First-principles data

| Formula | Symmetry | System | Method | Remark | Result | experiment |
|---|---|---|---|---|---|---|
| Al$_5$C$_3$N | P6$_3$mc, hexagonal | - | r2SCAN meta-GGA | - | distance to the convex hull 55 meV/atom; cohesive energy 5.54 eV atom⁻¹; crystallographic density D$_x$ 3.02 g/cm³ | density 3.039 g/cm³ (X-ray density, X-ray diffraction) |
| w-AlN | - | B substitutional on Al paired with a Mg substitutional on Al | PBE0 | - | (+/0) defect level above the top of the valence band 0.60 eV; (0/-) defect level above the top of the valence band 1.75 eV | - |
| (010)-oriented V$_6$Si$_5$ surface | Ibam, orthorhombic | top layer half a plane of Si, then VSi | r2SCAN meta-GGA | - | surface energy 2.12 J/m² | - |
| ZrMo$_2$O$_8$ | C2/m, monoclinic | missing O atom, 4i site at (0.16, 0, 0.28) | r²SCAN+rVV10 with HSE06 band edges | further charges may be stable | unpaired-spin count for q = +2 0.00; unpaired-spin count for q = +1 1 | - |
| (11$\bar{2}$0)-oriented CdGaAsS surface | R3m, rhombohedral | top layer CdGaAsS, then CdGaAsS, from the bulk band edges | r2SCAN meta-GGA | - | VBM depth below vacuum 5.46 eV | - |
| chalcostibite CuSbS$_2$ | Pnma, orthorhombic | interstitial H | r²SCAN+rVV10 with HSE06 band edges | - | 0–0 transition energy for electron capture starting from charge state 0 0.88 eV; Franck–Condon shift for electron capture at charge 0 0.81 eV | - |
| celsian-type BaAl$_2$Ge$_2$O$_8$ | - | Si substitutional on Al, Wyckoff position 8f (0.08, 0.13, 0.53), at the chemical potential limit most favorable to the defect | r²SCAN with HSE06 band edges | - | energy of formation for net charge +1 with the electron chemical potential at the VBM -3.29 eV; energy of formation for net charge -1 with the electron chemical potential at the VBM 7.19 eV | - |
| ordered crystalline InGaZnO$_4$ | - | interstitial N (N$_{i}$) diffusion, q=+3 | r2SCAN meta-GGA | this method missed its lab check | diffusion barrier along [0 1 0] 0.98 eV | - |